formula, case, theory, remark, ⁷¹Ga QCC (C_Q) [MHz]
amorphous phase of InGaZnO₄ (3 K/ps quench), "Ga atom (bonded to 6 O; 4.00 Å from the defect) at an O vacancy (charge +2; the missing O was bonded to 2 In, 1 Ga and 1 Zn; nearest metals In at 2.0 Å, Zn at 2.1 Å, Ga at 2.3 Å, In at 2.8 Å and In at 2.8 Å)", LAK on r2SCAN geometries, such values missed their lab check; a learned potential made the glass; includes a lasting rearrangement of the glass, -14.2